Relaxed structures from a DFT study of a free-standing (110) film of 4 cation layers cut from rutile (P42/mnm) GeO2; 2×1 cell, with 1 × (O replaced by 2 F) on each face per 36 Å² cell

They can include metastable forms, forms that only their symmetry keeps from distorting, and reference structures, such as a clean host or a free molecule. Many lattices were held, and may come from another functional. Learned potentials proposed many of the starting structures, and made any amorphous part.

A film (4 F, 16 Ge and 30 O atoms), relaxed in r2SCAN+rVV10:
50
Lattice="5.7493 0 0 0 6.2284 0 0 0 27.2" pbc="T T F"
F 5.743 6.222 7.02
F 2.871 3.109 7.658
O 5.746 3.109 7.738
Ge 5.746 6.223 8.75
O 1.488 1.19 8.848
O 4.254 1.19 8.849
O 1.488 5.027 8.85
Ge 1.379 3.108 8.879
Ge 4.364 3.108 8.879
O 4.254 5.027 8.851
Ge 2.871 6.222 9.109
O 2.871 3.109 10.065
O 5.746 3.109 10.181
O 5.745 6.227 10.796
O 2.87 6.227 10.896
O 1.442 1.9 12.04
O 4.299 1.9 12.04
Ge 2.87 3.113 11.992
Ge 5.745 3.113 12.045
O 1.442 4.325 12.037
O 4.299 4.325 12.037
Ge 1.408 6.227 12.065
Ge 4.332 6.227 12.064
O 2.87 6.227 13.268
O 5.745 6.227 13.269
O 2.87 3.117 13.932
O 5.745 3.117 13.933
Ge 1.457 3.118 15.136
Ge 4.283 3.118 15.137
Ge 2.871 0.003 15.156
Ge 5.745 0.004 15.209
O 1.424 1.216 15.161
O 4.317 1.216 15.161
O 1.424 5.019 15.164
O 4.317 5.019 15.164
O 5.745 3.118 16.305
O 2.871 3.118 16.405
O 2.871 0.007 17.02
O 5.746 0.007 17.136
Ge 5.746 3.122 18.091
Ge 1.489 0.008 18.322
Ge 4.254 0.008 18.322
O 1.38 1.926 18.352
O 4.363 1.926 18.351
O 1.38 4.318 18.351
O 4.363 4.318 18.35
Ge 2.872 3.122 18.45
O 2.872 0.008 19.463
F 5.746 0.008 19.543
F 2.873 3.122 20.18

A film (4 F, 16 Ge and 30 O atoms), relaxed in r2SCAN+rVV10:
50
Lattice="5.7493 0 0 0 6.2284 0 0 0 27.1" pbc="T T F"
F 5.746 0.003 6.987
F 2.872 3.118 7.623
O 5.747 3.118 7.708
Ge 5.747 0.004 8.716
O 1.489 1.199 8.818
O 4.256 1.199 8.818
Ge 1.383 3.118 8.846
Ge 4.362 3.118 8.846
O 1.489 5.037 8.818
O 4.255 5.037 8.818
Ge 2.872 0.004 9.083
O 2.872 3.117 10.036
O 5.747 3.117 10.144
O 5.747 0.003 10.767
O 2.872 0.003 10.869
Ge 1.407 0.002 12.036
Ge 4.336 0.002 12.036
O 1.44 1.905 12.009
O 4.303 1.905 12.009
Ge 2.872 3.117 11.984
Ge 5.747 3.117 11.995
O 1.441 4.329 12.008
O 4.303 4.329 12.008
O 2.872 0.002 13.239
O 5.747 0.002 13.244
O 2.872 3.118 13.909
O 5.746 3.119 13.897
Ge 2.872 0.004 15.123
O 1.422 1.216 15.137
O 4.321 1.216 15.137
Ge 1.413 3.118 15.107
Ge 4.331 3.118 15.106
O 1.423 5.02 15.139
O 4.321 5.02 15.139
Ge 5.747 0.004 15.197
O 2.872 3.118 16.286
O 5.746 3.118 16.359
O 2.872 0.007 16.987
O 5.746 0.007 17.133
Ge 2.872 3.121 18.08
Ge 1.507 0.007 18.302
Ge 4.236 0.007 18.302
O 1.465 1.926 18.3
O 4.279 1.927 18.301
O 1.465 4.316 18.297
O 4.279 4.316 18.298
Ge 5.747 3.121 18.375
O 2.872 0.007 19.462
F 5.746 0.007 19.506
F 5.749 3.123 20.113

A film (4 F, 16 Ge and 30 O atoms), relaxed in r2SCAN+rVV10:
50
Lattice="5.7493 0 0 0 6.2284 0 0 0 27.1" pbc="T T F"
F 5.745 6.226 7.004
F 5.746 3.116 7.616
O 2.871 3.116 7.66
Ge 5.747 0.001 8.742
O 1.465 1.195 8.821
O 4.279 1.196 8.822
Ge 1.506 3.115 8.821
Ge 4.237 3.115 8.82
O 1.465 5.035 8.825
O 4.279 5.035 8.825
Ge 2.873 0.001 9.047
O 5.747 3.115 9.99
O 2.872 3.114 10.134
O 2.872 0.004 10.841
O 5.747 0.003 10.76
Ge 5.747 3.117 11.928
Ge 1.405 0.003 12.017
Ge 4.338 0.002 12.017
O 1.425 1.905 11.986
O 4.32 1.905 11.985
Ge 2.872 3.117 11.996
O 1.425 4.329 11.983
O 4.32 4.329 11.983
O 2.872 0.002 13.212
O 5.747 0.002 13.23
O 2.872 3.119 13.888
O 5.747 3.119 13.87
Ge 2.872 0.004 15.104
O 1.425 1.216 15.114
O 4.32 1.216 15.114
Ge 1.405 3.118 15.083
Ge 4.339 3.118 15.083
O 1.425 5.02 15.117
O 4.32 5.02 15.117
Ge 5.747 0.004 15.172
O 2.872 3.117 16.259
O 5.747 3.118 16.34
O 2.872 0.007 16.966
O 5.747 0.006 17.11
Ge 2.873 3.118 18.053
Ge 1.507 0.004 18.279
Ge 4.237 0.004 18.28
O 1.465 1.925 18.279
O 4.28 1.925 18.28
O 1.466 4.314 18.274
O 4.279 4.314 18.275
Ge 5.747 3.12 18.358
O 2.872 0.004 19.44
F 5.747 0.005 19.484
F 5.749 3.127 20.096
